Simulation summary

| Crystal | Symmetry | Method | Colour CIELAB (L*) | Colour CIELAB (a*) | Colour CIELAB (b*) | Colour CIELAB (C*) |
|---|---|---|---|---|---|---|
| Ba4GeSI2 | P2/m | r2SCAN+rVV10 | 54 | -2 | 4 | 4 |
| Pt<sub>2</sub>AgIn | No. 65 | r²SCAN | 80 | 1 | 5 | 5 |